Q: What does r2SCAN give for O_i near the a-HfO2/a-Al2O3 interface (1.7 Å into amorphous Al2O3 from interface 1, bonded to 2 Al + 1 Hf at charge +2 and to 3 Al at charge -2, E_F at the VBM of amorphous HfO2, relative to O2 molecules) (remark: one site in one model; the defect moves or rebonds away from this site; not checked against measurements)?
A: The formation energy (q = +2) is 0.22 eV.

Q: What does ωB97M-V/SMD//B3LYP-D4 give for the second intermediate in the aqueous cleavage of the Si-C bond of Si(OH)3-CH3 (a cluster model of a low-k organosilicate) by acid hydrolysis with H3O⁺ (6 further explicit waters, etchant at 1 mol/L, dissociative path; at this point: with the bond broken and nothing in its place)?
A: The IAO-derived charge of the silicon center is 1.93 e and the IAO charge on the leaving C is -0.68 e.

Q: What does r2SCAN+rVV10 give for a surface Co atom (bonded to H and 7 Si, and to B of the adsorbate; 0.4 Å below the adsorbate-free surface's top heavy atom) beside intact adsorbed BH3 on bare CoSi2(111), ending in a Si-Co-Si trilayer (coverage 0.91 per nm²)?
A: The Co–H bond length is 1.58 angstrom, the shortest Co–Si bond length is 2.28 angstrom, the Co-Si bond length (max) is 2.45 angstrom and the length of the Co-B bond to the adsorbed species is 2.29 angstrom.

Q: What does r2SCAN+rVV10 give for the etch step (*O)2SiF2 + HF(g) + NH3(g) → (*O)SiF3 + *OH + NH3(g) (HF breaking the Si-O back bond, with NH3 as the proton's relay) on amorphous SiO2 slab with an areal density of 4.1 OH per nm² (initial first coordination shell of one Si: F at 1.58, 1.58 Å and O at 1.59, 1.61 Å, in-plane cell area 1.45 nm²) (remark: one patch of a glass that a learned potential made; one site of one small amorphous model; the reference surface relaxed to a lower form; the saddle covers only a later part of the step; the surface is metastable, as it has a lower form)?
A: The ZPE(TS) − ZPE(IS), with IS the start of the reaction path is -0.10 eV and the ZPE correction to E_TS (referenced to separated reactants) is 0.16 eV.

Task: estimate the PBEsol on r2SCAN geometries result for one impact of a neutral 25 eV Kr atom on adsorbate-free Mo(110) (perpendicular incidence, nominal impact point 0.1 Å from the topmost Mo, incidence axis 0.10 Å from Mo in the top layer and 1.47 Å from Mo 2.1 Å below that layer, T_s = 0 K, evaluated at the projectile's force maximum) (remark: not checked against measurements; one trajectory, not a mean).
Answer: potential energy V (zero for the slab at rest with the projectile far away) 13.90 eV

Task: estimate the ωB97M-V/SMD//B3LYP-D4 result for Int-1 of the acidic (H3O⁺) hydrolysis of Si–O in the SiO2 model cluster Si(OH)2F–OSi(OH)3 (aqueous) (6 further explicit waters, etchant at 1 mol/L, associative path; at this point: adduct).
Answer: Si-O Wiberg bond order (bond to the leaving group) 0.56, IAO-derived charge of the silicon center 1.93 e and IAO charge on the leaving O -1.04 e

Task: estimate the HSE06 result for the N dopant at the O site of amorphous In-Ga-O with cation ratio In:Ga = 1:5 (for E_F at the conduction band minimum and ½N2 and ½O2 reservoirs, at the oxygen site formerly bound to gallium at 1.86 and 1.89 Å and indium at 2.08 Å) (remark: a learned potential made the glass; not checked against measurements, and a related check on crystals missed; a single hole may be bound too weakly; one site in one model).
Answer: defect formation energy, q = 0 4.58 eV

Task: estimate the r2SCAN+rVV10 result for one Ar atom in LaAlO3 in non-crystalline form (at one cell's bottleneck, in a ring of 5 Al and 5 O atoms, centred 1.63 Å from the nearest atom of the undisturbed glass, closest contact Ar to O 2.51 Å) (remark: a learned potential made the glass; bonds of the glass change; one of the path's saddles is unconfirmed, so the barrier may be too low).
Answer: distance covered in the barrier-crossing hop 4.5 angstrom, max. net displacement of a matrix atom in the diffusion jump 0.9 angstrom, activation energy for that single hop out of the shallower well (coarser computational settings) 1.14 eV and hopping barrier for that one jump from its deeper minimum, using coarser settings 2.08 eV

Task: estimate the ωB97M-V/SMD//B3LYP-D4 result for HF-mediated W–O bond scission in the WO3 model cluster WO2(OH)-OWO2OH in water (microsolvated with 1 extra explicit H₂O, c(etchant) = 1 mol L⁻¹, new group adds to the metal first) (remark: this method missed its lab check; the change with temperature is unreliable; the vibrations don't confirm a saddle; the metal has fewer neighbors than in many solids, so may react far more easily than its film; the metal may hold too few waters; ωB97M-V's barriers on metals are below measured ones; forms with a further bridge, which can be much lower, were left out).
Answer: Δ‡G at 80 °C (greatest increase from the reactants or any preceding local minimum) 51.2 kJ/mol and common logarithm of the transition-state theory (TST) rate per bond per second in 1 molar etchant at 80 °C 5.3

Task: estimate the r2SCAN molecular dynamics result for one impact of a neutral 25 eV H atom on monolayer of WS2 (incident along the normal, on a line that passes 0.49 Å from S at the top and 1.42 Å from W 1.6 Å below the top, slab at 0 K) (remark: not checked against measurements; the pseudopotentials make the closest collision's repulsion too low; a longer run might end differently; one trajectory, not a mean).
Answer: no. of slab bonds still broken at the end 0.00

Q: What does ωB97X-D3(BJ) give for the gas-phase oxidative addition Ir(Me-amd)(CO) + CH3CH2I → Ir(Me-amd)(C2H5)I(CO) (Me-amd: N,N'-dimethylacetamidinate)?
A: The Hirshfeld charge of Ir in the first reactant is 0.06 e, the separation between the C and I atoms of the second reactant's reacting bond is 2.13 angstrom, the MBO of the reacting C–I bond in reactant 2 is 1.03 and the C Hirshfeld charge (reaction site, second reactant) is -0.08 e.

Task: estimate the PBEsol result for C transport along the Σ11 (113)/[1-10] symmetric tilt grain boundary in face-centred cubic Ir (remark: the same calculation in r2SCAN missed its lab check).
Answer: C_i migration barrier, [1-10] direction 1.26 eV and C_i migration barrier, [33-2] direction 1.39 eV

Task: estimate the PBE0-D3(BJ)//ωB97X-D3(BJ) result for the gas-phase ion-pair formation e⁻ + SnH3(NMe2) → SnH3⁻ + NMe2⁺ (rearranged) + e⁻ (remark: not checked against measurements).
Answer: thermochemical threshold E_th(0 K) 6.45 eV

Q: What does rev-vdW-DF2 give for an ordered monolayer of the phosphonic acid C10H6F17O3P (R-PO(OH)2 → RPO3H* + ½ H2, R = 1H,1H,2H,2H-perfluorodecyl) on adsorbate-free Ru(0001) surface (remark: not checked against measurements; a small difference, which magnifies errors)?
A: The reaction energy per additional molecule as coverage goes from 2.27 to 2.65 nm⁻² (negative if favourable) is -3.8 eV and the reaction energy per additional molecule as coverage goes from 2.65 to 3.17 nm⁻² (negative if favourable) is -3.6 eV.

Q: What does transition-state theory on r2SCAN+rVV10 give for the reaction GaCl3(g) + H* → GaCl2* + HCl(g) (exchange with a surface group; the two bonds swap partners) at a surface Sn atom next to Ge on Ge(001) surface with a 2×1 surface unit cell and H termination (2.56 nm² supercell) (remark: not checked against measurements)?
A: The log₁₀ of the rate of crossing the barrier from the gas, per free site, in s⁻¹, at p = 1 Torr and T = 300 °C is 0.4, the log₁₀ of the rate of crossing the barrier from the gas, per free site, in s⁻¹, at p = 1 Torr and T = 400 °C is 0.6, the log₁₀ of the rate of crossing the barrier from the gas, per free site, in s⁻¹, at p = 1 Torr and T = 500 °C is 0.9, the log10 of the rate constant in s⁻¹ from the adsorbed state at 300 °C is 4.2, the log10 of the rate constant in s⁻¹ from the adsorbed state at 400 °C is 5.5 and the log10 of the rate constant in s⁻¹ from the adsorbed state at 500 °C is 6.5.

Q: What does rev-vdW-DF2 give for SiH2I2(ads) → SiH2I(ads) + I(ads) on iPr-dad-precovered (0.6 nm⁻²) Co/Si-terminated CoSi(100) (1.56 nm² cell, iPr-dad: 1,4-diisopropyl-1,4-diazabutadiene) (remark: this method missed its lab check on clean surfaces' barriers; an adsorbed state may be short-lived; it may split as it lands)?
A: The forward activation barrier from the adsorbed reactant is 0.11 eV.